First-principles data

We ran GGA-PBE on TiS (titanium monosulphide) (P6₃/mmc) (+1% uniaxial strain along [0001]) and found that its average strain perpendicular to the loading direction is -0.323 %.
When MoAg (Cmmm) (-2% biaxial strain in the (100) plane) is calculated with r²SCAN, the mean atomic volume is 16 Å³ per atom.
When NiPSe₃ (nickel phosphorus triselenide) (C2/m) is calculated with rev-vdW-DF2, the magnetization M is 0.0 μ_B/atom.
We ran SCAN on V₅MoN₆ (P-6m2) and found that its electronic DOS in a window of about ±0.4 eV centered on the Fermi energy is 0.217 states/eV per atom.
When Cs₂Pb₂Cl₃Br₃ (Cm) (-0.8% biaxial strain in the (100) plane) is calculated with PET-OMAD-S+D3(BJ) (machine-learned potential), the strain energy per atom is 0.486 meV per atom and the ⟨σ∥⟩ (tension positive) is -0.247 GPa.
When RuO2 (Fm-3m) is calculated with GGA-PBEsol, the mass density is 8.127 g/cm3, the ⟨dNN⟩ is 2.067 Å, the cell parameter a is 4.773 Å and the minimum pair distance r_min around Ru sites is 2.067 Å. Measurements on RuO2 (rutile, P42/mnm) find a density of 6.97 g/cm³.
When WVO₄ (Cmmm) (no spin) is calculated with r²SCAN (remark: doubtful: it includes the strain energy of another functional's geometry), the total energy referenced to the ferromagnetically initialised calculation is 539.3 meV per V atom.
When zincblende boron monophosphide (F-43m) (+1.2% biaxial strain in the (110) plane) is calculated with MACE-MPA-0 (machine-learned potential), the strain energy per atom is 3.599 meV per atom and the ⟨σ∥⟩ (tension positive) is 4.064 GPa.
We ran GGA-PBEsol on LiSrGaP2 (I-4m2) (-2% uniaxial strain along [110]) and found that its average strain perpendicular to the loading direction is 0.603 %.
We ran SCAN on Ti₄VCN₄ (R3m) and found that its calculated electronic band gap is 0.0 eV.
When cubic perovskite barium metatitanate (+4.5% uniaxial strain along [001]) is calculated with GGA-PBE, the calculated direct band gap is 1.766 eV. Measurements on unstrained BaTiO3 (Pm-3m) find a band gap of 3.41 eV (thermal gap from high-temperature equilibrium conductivity (above 600 C), conductivity minimum vs PO2).
When BaSnGe₃O₉ (P-6c2) (+3.6% biaxial strain in the (10-10) plane, other dimensions held) is calculated with rigid-ion Morse (force field), the strain energy per atom is 27.11 meV per atom and the ⟨σ∥⟩ (tension positive) is 6.933 GPa.
When CuInO₂ (copper indium oxide) (Cmc2₁) (at 2.5 GPa) is calculated with GGA-PBE, the calculated electronic band gap is 0.0 eV.
When CsMoF₃ (Pm-3m) (on the lattice of CsMnF3) is calculated with GGA-PBEsol, the ⟨dNN⟩ is 2.322 Å and the avg. NN distance at the Mo site (6 neighbors) is 2.144 Å.
We ran GGA-PBEsol on Pd4GeSi (C2/m) (-3.6% biaxial strain in the (001) plane, other dimensions held) and found that its ⟨dNN⟩ is 2.397 Å, its minimum distance from Pd to its nearest neighbors is 2.383 Å and its largest Pd–ligand distance in the first coordination shell is 3.050 Å.
When AlTaC₂ (P3m1) is calculated with GGA-PBE (remark: doubtful: it includes the strain energy of another functional's geometry), the enthalpy of formation is 0.0 eV/atom.